DFT results

At the HSE06 on r²SCAN geometries level, an O atom (bonded to 3 In and 1 Zn; 3.64 Å from the defect) at interstitial H (charge -1; as a hydroxyl; nearest metals Ga at 2.7 Å, In at 2.8 Å, In at 2.8 Å, Zn at 2.9 Å and In at 2.9 Å) in amorphous InGaZnO4 (remark: such values missed their lab check; a learned potential made the glass; it may ionize in a larger cell; metals trap two of the electrons, and in HSE06 such forms are almost never as stable as charge +1) shows a ¹⁷O quadrupolar coupling constant C_Q of 2.21 MHz.